DFT results

Calculations on a neutral H interstitial in SrMgCu2Si2 (P-3m1) (24-atom cell) with r2SCAN yield a density of states within about 0.4 eV of the Fermi level of 0.338 states/eV per atom.
With r2SCAN+SOC, we obtain for the neutral B_{i} defect in Ta5NbC6 (P-3m1) (simulation box of 48 atoms) a density of states within about 0.4 eV of the Fermi level of 0.293 states/eV per atom.
Calculations on RuRh2Pd (P4/mmm) with PBEsol yield a density of states within about 0.4 eV of the Fermi level of 1.117 states/eV per atom.
Calculations on D88 Ti5Si3 with PBEsol yield a density of states within about 0.4 eV of the Fermi level of 0.694 states/eV per atom.
Calculations on the Pt_{Au} defect (site 3 of 3) in Sc3NiAu2 (P-3m1) (25% Pt doping) with r2SCAN+SOC yield a density of states within about 0.4 eV of the Fermi level of 0.650 states/eV per atom.
With PBEsol, we obtain for a neutral H interstitial in U3Si2C2 (I4/mmm) (35-atom cell) a density of states within about 0.4 eV of the Fermi level of 1.473 states/eV per atom, a spin polarisation near the Fermi level of 43.25 %, a net spin moment of the cell of 20.12 μB and a largest spin moment on one atom of 1.234 μB.
Calculations on Ga6NAs4Sb (Cm) with r2SCAN+D3(BJ) yield a density of states within about 0.4 eV of the Fermi level of 0.085 states/eV per atom.
Calculations on the Hf_{La} defect in La4AgGa (P4/mcc) (sublattice concentration 1/16) with r2SCAN+SOC yield a density of states within about 0.4 eV of the Fermi level of 1.179 states/eV per atom.
Calculations on Mg2Ir2Si (P4/mbm) with r2SCAN yield a density of states within about 0.4 eV of the Fermi level of 0.390 states/eV per atom.
Calculations on BaLaTe2 (R3m) with HISS yield a density of states within about 0.4 eV of the Fermi level of 0.477 states/eV per atom.
With HSE06, we obtain for LaZrAs (P4/nmm) a density of states within about 0.4 eV of the Fermi level of 0.599 states/eV per atom.
Calculations on I substituting for Se in NbW3S7Se (P3m1) (1 in 4) with LDA yield a density of states within about 0.4 eV of the Fermi level of 0.181 states/eV per atom.
Calculations on the K_{Mo} defect in α-MoB2 (P6/mmm) (sublattice concentration 1/8) with HSE03 yield a density of states within about 0.4 eV of the Fermi level of 0.355 states/eV per atom.
With HISS, we obtain for Hf5Fe2Au (I4/mcm) a density of states within about 0.4 eV of the Fermi level of 0.552 states/eV per atom.
With PBEsol, we obtain for Hf3ZrTi2Ge3 (Amm2) a density of states within about 0.4 eV of the Fermi level of 0.648 states/eV per atom and an energy of mixing from HfTiGe and HfZrGe in the P-62m structure of 11.50 meV/atom.
With MS0, we obtain for MnFe2Si (Fm-3m) a density of states within about 0.4 eV of the Fermi level of 0.691 states/eV per atom, a spin polarisation near the Fermi level of 99.01 % and a largest spin moment on one atom of 2.475 μB.
Calculations on GaSe (Fm-3m) with PBEsol (remark: doubtful) yield a density of states within about 0.4 eV of the Fermi level of 0.349 states/eV per atom.
With vdW-DF2, we obtain for the Rh_{Ti} defect in Ti3Se4 (P63/m) (sublattice concentration 1/12) a density of states within about 0.4 eV of the Fermi level of 0.743 states/eV per atom.
With PBEsol, we obtain for Zr substituting for Ti (14-fold site) in Ti4GeN2 (Cmcm) (1 in 24) a density of states within about 0.4 eV of the Fermi level of 0.484 states/eV per atom.
With HSE06, we obtain for the neutral Sn_{In} defect in Au2InSn3 (P-6m2) (simulation box of 36 atoms) a density of states within about 0.4 eV of the Fermi level of 0.382 states/eV per atom.
Calculations on Mo substituting for W in Nb6WRh (Pm-3) (1 in 4) with r2SCAN yield a density of states within about 0.4 eV of the Fermi level of 0.942 states/eV per atom.
With r2SCAN+SOC, we obtain for the Sc_{Hf} defect (site 1 of 2) in Hf4Zr2C5 (R-3m) (sublattice concentration 1/12) a density of states within about 0.4 eV of the Fermi level of 0.322 states/eV per atom.
With PBEsol, we obtain for the neutral V_{Hf} defect in Heusler HfCo2Al (simulation box of 32 atoms) a density of states within about 0.4 eV of the Fermi level of 0.673 states/eV per atom, a spin polarisation near the Fermi level of 14.66 %, a net spin moment of the cell of 3.091 μB and a largest spin moment on one atom of 0.252 μB.
Calculations on the Pd_{Au} defect in alpha-TiAu (sublattice concentration 1/16) with HSE06 yield a density of states within about 0.4 eV of the Fermi level of 0.398 states/eV per atom.
Calculations on the Re_{Hf} defect (10-fold site) in Hf3Te2 (I4/mmm) (sublattice concentration 1/15) with r2SCAN+rVV10 yield a density of states within about 0.4 eV of the Fermi level of 0.401 states/eV per atom.
Calculations on W substituting for Ti (site 2 of 2) in Ti3CrN4 (Pmmm) (1 in 12) with r2SCAN yield a density of states within about 0.4 eV of the Fermi level of 0.403 states/eV per atom, a spin polarisation near the Fermi level of 8.42 % and a largest spin moment on one atom of 2.417 μB.
Calculations on Ag5Al2 (P-1) with LDA yield a density of states within about 0.4 eV of the Fermi level of 0.281 states/eV per atom.
With r2SCAN+rVV10, we obtain for the neutral V_{Ir} defect (site 1 of 2) in Ti6Ir7Al16 (Fm-3m) (simulation box of 29 atoms) a density of states within about 0.4 eV of the Fermi level of 0.441 states/eV per atom.
Calculations on the Sn_{As} defect (5-fold site) in Ba2Ag4SbAs3 (C222) (sublattice concentration 1/9) with HSE12s yield a density of states within about 0.4 eV of the Fermi level of 0.292 states/eV per atom.
Calculations on Ba3SrAs (R-3m) with PBEsol yield a density of states within about 0.4 eV of the Fermi level of 1.234 states/eV per atom.
Calculations on the Ge_{Sn} defect in SrAuZn2Sn (I4mm) (20% Ge doping) with rev-vdW-DF2 yield a density of states within about 0.4 eV of the Fermi level of 0.355 states/eV per atom.
Calculations on the Se_{C} defect (site 2 of 2) in Hf8C3N2 (C2/m) (sublattice concentration 1/6) with PBEsol yield a density of states within about 0.4 eV of the Fermi level of 0.442 states/eV per atom.